Crystal & Symmetry & Method & Result \\
\hline
Rh3PtGe2 & Pmc2_1 & r²SCAN & interband ε2 (0.5 eV) 58; interband ε2 (0.75 eV) 47; interband ε2 (1 eV) 40; interband ε2 (1.25 eV) 39; interband ε2 (1.5 eV) 33; interband ε2 (2 eV) 21 \\
ScRuIn2 & Cmcm & r²SCAN & resistivity times mean free path along worst axis 22.2 ×10⁻¹⁶ Ω m² \\
MgPt2 & Cmcm & r²SCAN & colour CIELAB (L*) 82; colour CIELAB (a*) 0.00; colour CIELAB (b*) 1; colour CIELAB (C*) 1 \\
TlLaW2O8 & C2/m & r²SCAN & mean Bader charge (Tl) 0.83 e; mean Bader charge (La) 2.31 e; mean Bader charge (W) 3.06 e; mean Bader charge (O) -1.16 e \\
Na2CaPuO4 & P2/m & r²SCAN shifted to the HSE06 gap & onset of direct absorption at 1 per μm 3.54 eV; computed onset above band gap 0.08 eV; onset of direct absorption at 10 per μm 5.45 eV; direct absorption at 589 nm 0.00 per μm; efficiency of an ideal solar cell 0.5 μm thick by direct absorption 1.0 % \\
CaLaSi & Pnma & r²SCAN & resistivity times mean free path along worst axis 175 ×10⁻¹⁶ Ω m²; spin polarisation of current 47 % \\
Cs2KMoF6 & Fm-3m & r²SCAN+U & elastic constant (C11) 81.0 GPa; elastic constant (C12) 17.1 GPa; elastic constant (C44) 12.5 GPa \\
BaBi2Se4 & Cmcm & r²SCAN+rVV10 & energy of formation -1.00 eV/atom \\
FrGaSe2 & C2/c & r²SCAN + SOC & valence spin splitting 0.00 meV; valence spin splitting coefficient α 0.00 eV Å; conduction spin splitting 0.00 meV; conduction spin splitting coefficient α 0.00 eV Å \\
LaNpN2Te & Cmcm & r²SCAN & sizes of spin moments (with spin-orbit coupling, Np) 1.80 μB; sizes of spin moments (with spin-orbit coupling, N) 0.14 μB; net spin moment (with spin-orbit coupling) 1.90 μB per formula unit \\
Cs2GaBSe4 & C2 & r²SCAN+rVV10 & mean Bader charge (Cs) 0.81 e; mean Bader charge (Ga) 1.05 e; mean Bader charge (B) 0.79 e; mean Bader charge (Se) -0.87 e \\
Li3Cu2Br6 & R-3m & r²SCAN+rVV10 & volume 21.1 Å³/atom \\
K2PbNiO4 & C2 & r²SCAN+U & hole mass (at 11° from the normal to the ab plane) 1.5 m_e; hole mass (along b) 1.7 m_e; hole mass (at 11° from a) 7.1 m_e \\
Ca8Ga2Al & C2/m & r²SCAN & resistivity times mean free path along worst axis 151 ×10⁻¹⁶ Ω m²; spin polarisation of current 53 % \\
tantalum tetraiodide & P-1 & r²SCAN+rVV10 & volume 38.5 Å³/atom \\
Ba3AsCl3 & Pm-3m & r²SCAN+rVV10 & electron density of states mass 1.3 m_e; effective density of conduction states at 300 K 3.5e+19 per cm³; distance to the next conduction band 0.00 eV; hole mass 0.43 m_e; hole density of states mass 1.0 m_e; effective density of valence states at 300 K 2.6e+19 per cm³ \\
ScMg2In5 & I4/mmm & r²SCAN & field gradient Vzz (Sc) -0.59 ×10²¹ V/m²; field gradient's asymmetry (Sc) 0.00; quadrupole coupling size (Sc) 3.13 MHz; highest NQR line (Sc) 0.670 MHz; field gradient Vzz (Mg) 0.79 ×10²¹ V/m²; field gradient's asymmetry (Mg) 0.51 \\
Mg3Au2Zn9 & Immm & r²SCAN & nearest neighbours (Zn–Zn) 2.49 Å; nearest neighbours (Au–Zn) 2.66 Å; nearest neighbours (Mg–Zn) 2.82 Å \\
CaYPd6 & P4/mmm & r²SCAN & wavelength (dip in reflectance) 620 nm; reflectance (dip in reflectance) 42 % \\
CeBr3F & Pmma & r²SCAN+rVV10 shifted to the HSE06 gap & refractive index at 589 nm (along a) 3.02; refractive index at 589 nm (along b) 2.55; refractive index at 589 nm (along c) 3.67 \\
C14H13F3O5 & P-1 & r²SCAN+rVV10 shifted to the HSE06 gap & onset of direct absorption at 1 per μm 4.96 eV; computed onset above band gap 0.02 eV; onset of direct absorption at 10 per μm 5.11 eV; direct absorption at 589 nm 0.00 per μm; efficiency of an ideal solar cell 0.5 μm thick by direct absorption 0.0 % \\
GdPt2InSi & P4/nmm & r²SCAN & states at Fermi level with spin-orbit coupling 0.56 per eV per atom \\
Cs2YbIBrCl2 & I4mm & r²SCAN+rVV10 & mean electron mass 0.36 m_e \\
K2ThMo3O12 & C2/c & HSE & computed band gap 5.04 eV \\
GeBr3Cl & Pmn2_1 & r²SCAN+rVV10 & hole mass (along c) 1.7 m_e; hole mass (along a) 3.0 m_e; hole mass (along b) 7.4 m_e \\
C15H14N2O2S & P-1 & r²SCAN+rVV10 & mean Bader basin volume (C) 10.2 Å³; mean Bader basin volume (H) 6.1 Å³; mean Bader basin volume (O) 15.9 Å³; mean Bader basin volume (N) 13.3 Å³; mean Bader basin volume (S) 32.1 Å³ \\
BaMg2In4Al & R-3m & r²SCAN & nearest neighbours (In–Al) 2.82 Å; nearest neighbours (Mg–In) 3.02 Å; nearest neighbours (Ba–In) 3.61 Å \\
Mg7Al13 & P-3m1 & r²SCAN & mean Bader basin volume (Mg) 7.4 Å³; mean Bader basin volume (Al) 25.0 Å³ \\
MnO(SeO4) & C2/c & r²SCAN+U & Curie Weiss temperature -287 K \\
Sr5Ge2Te2 & Cmce & r²SCAN+rVV10 & computed least direct gap 1.09 eV; computed band gap with spin-orbit coupling 1.06 eV \\
CsGdO2 & P6_3/mmc & r²SCAN & electron mass (in the ab plane) 0.43 m_e; electron mass (along c) 0.77 m_e \\
Rh(Se2O5)(SeO4) & Cc & r²SCAN & other spins edge below the valence band top 0.12 eV; other spins edge above the conduction band bottom 1.60 eV \\